First-principles data

With r2SCAN+rVV10, we obtain for the reaction Ta(NtBu)(NMe2)3 → Ta(NtBu)(NMe2)2* + NMe2* (Ta(NtBu)(NMe2)3 = (tert-butylimido)tris(dimethylamido)tantalum) on bare Cu(111) (1.48 nm² cell) a d_TS(Ta–N) of the bond cleaved in the reaction of 2.96 Å and a lower bound on the imaginary frequency along the reaction coordinate at the transition state of 179 cm-1.